## Pb3Cd2Se5 (space group R-3m)
HSE06 results
volume per atom: 26.6 Å^3/atom